Calculated properties

hybrid DFT (HSE06) predicts that a complex of a substitutional oxygen impurity and a substitutional oxygen impurity (O_{C}–O_{C}) in cubic diamond (C) (charge -1, spin 1/2, about Cs symmetry, nucleus: C with 4 C at 1.53 to 1.55 Å, 2.33 Å from the atom with the most spin, mean of 2 alike) has an isotropic HFCC for ¹³C of 43.3 MHz, a dipolar ¹³C hyperfine coupling constant T (A∥ = a_iso + 2T) of 4.05 MHz, a N↑ − N↓ in the atom's Voronoi cell of 0.036 electrons, a s-orbital spin population in the atom's PAW sphere of 0.006 electrons and a local p-channel spin population (PAW-sphere projection) of 0.019 electrons.

r2SCAN on HSE06 geometries predicts that a complex of magnesium substituting for silicon and a carbon antisite on the silicon site (Mg_{Si}–C_{Si}) in 4H-SiC (space group P63mc) (4H polytype, charge -1, spin 1/2, on the quasi-cubic site of Si and the quasi-cubic site of Si, about C1 symmetry, nucleus: C with 4 C at 1.57 to 1.67 Å, part of the defect, 1.57 Å from the atom with the most spin) (remark: in a test radical the isotropic part was over 25% off the all-electron value) has an isotropic HFCC for ¹³C of -17.3 MHz and a dipolar ¹³C hyperfine coupling constant T (A∥ = a_iso + 2T) of 1.34 MHz.

PBEsol on HSE06 geometries predicts that a complex of zinc substituting for aluminum and carbon substituting for oxygen (Zn_{Al}–C_{O}) in alpha-Al2O3 (space group R-3c) (charge 0, spin 1/2, about C1 symmetry, nucleus: C with 1 O at 1.57 Å and 3 Al at 1.94 to 2.04 Å, part of the defect and with the most spin) (remark: this charge is never the stable one) has an isotropic HFCC for ¹³C of 53.8 MHz, a dipolar ¹³C hyperfine coupling constant T (A∥ = a_iso + 2T) of 64.9 MHz and a N↑ − N↓ in the atom's Voronoi cell of 0.630 electrons.